Computed values

| Crystal | Symmetry | Case | Functional | Remark | Result |
|---|---|---|---|---|---|
| SrCoGa6 | P4/mmm | (112) surface, no spin | DFT (r2SCAN) | - | work function 4.16 eV |
| Y3Ir3Sn | No. 63 | - | DFT (r2SCAN) | - | volume per atom 21.6 Å3/atom |
| In8SbAs7 | No. 216 | (110) slab | r2SCAN+rVV10 | - | χ (semilocal DFT) 4.87 eV; ionisation potential from a semi-local functional 4.96 eV |
| Sc4ZrN4 | R-3m | - | DFT (r2SCAN) | - | compression modulus 162 GPa |
| Sn7Ge3O20 | P2/c | - | DFT (r2SCAN) | - | formation energy from the elements -1.81 eV per atom |
| YCu4Au | No. 216 | (311) slab | DFT (r2SCAN) | - | γ_surf 1.54 J m-2 |
| TaSeBr | Pmn21 | - | vdW-DF-cx | - | crystal density 8.16 g/cm³; energy relative to competing phases 15 meV atom⁻¹; total DOS at the Fermi energy 0.29 per eV per atom |
| Hf2TaSe6 | No. 162 | - | r2SCAN+rVV10 | - | volume per atom 23.9 Å3/atom |
| K2Pt2In | No. 15 | - | r2SCAN+rVV10 | - | total magnetic moment per atom 0.00 Bohr magnetons per atom |
| MgWO4·H2O | No. 2 | - | hybrid DFT (HSE06) | - | calculated energy gap 6.62 eV |
| Nd6Mg23Si | Fm-3m | - | DFT (r2SCAN) | - | volume per atom 25.4 Å3/atom |
| kusachiite (copper bismuthate) | - | - | r2SCAN+U+rVV10 | - | total magnetic moment per atom 0.00 Bohr magnetons per atom |
| Cu15Sb4BTe20 | I-4 | - | DFT (r2SCAN) | - | ΔE_H2O* (r2SCAN) -0.51 eV; ΔE_NH3* (r2SCAN) -0.73 eV; r²SCAN relative adsorption energy ΔΔE_ads(H2O − NH3) 0.22 eV |
| Ti4Ni3Pd9 | P-6m2 | - | DFT (r2SCAN) | - | total magnetic moment per atom 0.00 Bohr magnetons per atom |
| sodium yttrium orthosilicate | No. 62 | - | hybrid DFT (HSE06) | - | calculated smallest direct gap 6.25 eV |
| BeGa2GeAs4 | No. 121 | - | evGW0 from r2SCAN | - | Eg^dir (evGW₀) 1.92 eV |
| K3SiS3 | No. 12 | - | DFT (r2SCAN) | - | STH binding energy 0.57 eV; hole polaron level above the VBM 1.46 eV |
| TiSn3O8 | No. 13 | - | r2SCAN+rVV10 | - | crystal density 6.49 g/cm³; energy relative to competing phases 16 meV atom⁻¹; cohesive energy of the solid 5.47 eV per atom |
| Be2GaPN4 | No. 7 | - | a search for surface states (r2SCAN) | - | calculated combined extension of occupied and unoccupied surface states into the gap 2.59 eV; calculated extension of filled surface states into the gap from the valence band edge 0.33 eV; calculated band gap narrowing due to unoccupied surface states 2.26 eV |
| PbBi25MnThTe7Se11S3 | No. 1 | - | r2SCAN+rVV10 | the magnetic order is undecided | maximum magnetic moment on an individual atom 4.42 Bohr magnetons; μ0M 0.04 T; spin polarization ratio at the Fermi energy (absolute value) 2 %; min(E_non-FM) − EFM 0.0 meV per magnetic atom |
| Zn4TiMo3O12 | No. 8 | - | DFT (r2SCAN) | - | crystal density 5.98 g/cm³; energy relative to competing phases 24 meV atom⁻¹; cohesive energy of the solid 5.18 eV per atom |
| Ca2NiSi3 | No. 69 | - | DFT (r2SCAN) | - | formation energy from the elements -0.60 eV per atom |
| CoNi4Cu11 | No. 160 | - | DFT (r2SCAN) | - | volume per atom 11.2 Å3/atom |
| V3Co4Be7Si | Fm-3m | (211) surface | DFT (r2SCAN) | - | γ_surf 2.91 J m-2 |
| KNaTlGaF6 | No. 131 | - | DFT (r2SCAN) | - | crystal density 5.21 g/cm³; energy relative to competing phases 1 meV atom⁻¹; cohesive energy of the solid 4.07 eV per atom |
| Co15Ni2Pb | No. 129 | - | DFT (r2SCAN) | - | calculated energy gap 0.00 eV |
| Ba3AgSbO6 | No. 167 | (12-32) slab | DFT (r2SCAN) | - | γ_surf 0.90 J m-2 |
| WPt | No. 51 | - | OFR2 | - | total magnetic moment per atom 0.00 Bohr magnetons per atom |
| 2H-silicon carbide | - | (11-20) slab, slab: large | the study of adsorption in HSE06 (starting from r2SCAN's structures) | - | ΔE_H* (HSE06) -0.70 eV |
| HfSn2 | No. 70 | - | DFT (r2SCAN) | - | elastic shear modulus 33 GPa; Young's modulus (Y) 84 GPa |
| K15In7Ir8O30 | No. 12 | - | hybrid DFT (HSE06) | - | calculated energy gap 2.84 eV |
| Al4Nb3O14 | P3 | - | DFT (r2SCAN) | - | total magnetic moment per atom 0.05 Bohr magnetons per atom |